Calculated properties

TiI₄ on the bare cobalt (0001) surface, coverage 1.19 per nm², intact by r2SCAN+rVV10 (remark: partly dissociated, with a bond stretched by over 18%) => d_min(I_ads-Co_surf) 2.63 Å, d_min(Ti_ads-Co_surf) 2.20 Å, largest adsorption-induced change in I-Ti bond length 0.481 Å